Computed values

[r2SCAN shifted to the HSE06 gap] tetragonal silver lead fluoride (Ag2PbF4) in I4_1/amd: refractive index in the long-wavelength limit = 1.82, ε_inf = 3.33, refractive index at 589 nm = 1.86, long-wavelength birefringence = 0.037, 589 nm birefringence = 0.046, V-number = 28
[r2SCAN+rVV10 shifted to the HSE06 gap] monoclinic indium telluride chloride in P2_1/c: calculated absorption onset relative to the band gap = 0.11 eV, direct-transition absorption onset at α = 10 × 10⁴ cm⁻¹ = 3.07 eV, α_direct at λ = 589 nm = 0.00 per μm, theoretical maximum power conversion efficiency of a 0.5 μm thick solar cell from direct absorption = 9.5 %
[r2SCAN+rVV10] monoclinic potassium lanthanum promethium telluride (K2LaPmTe4) in P2/m: E(VB) − E(VB−1) = 0.00 eV
[r²SCAN] YRhGa3Ge in I4mm: average imaginary part of the interband relative permittivity (800–2500 nm) = 39
[r2SCAN+rVV10] rhombohedral titanium vanadium telluride (Ti3VTe6) in R-3: size of the spin moment per vanadium atom with spin-orbit interaction included = 2.34 Bohr magnetons, total spin magnetic moment with spin-orbit coupling = 4.80 μB per formula unit
[r2SCAN+rVV10] rhombohedral thallium indium gallium chloride (TlIn2GaCl6) in R3: energy above the hull (EAH) = 104 meV/atom, E_coh = 3.00 eV per atom, ρ = 4.08 g/cm³, formation energy per atom including spin-orbit coupling = -1.125 eV per atom
[r²SCAN] tetragonal Zr-Pt-Al compound ZrPt9Al2 in P4/mmm: average imaginary part of the interband relative permittivity (800–2500 nm) = 28
[r²SCAN] tetragonal bismuth fluoride (BiF4) in I4_1/amd: real part of the relative permittivity at 633 nm = 2.0, dielectric loss factor ε″ at 633 nm wavelength = 0.03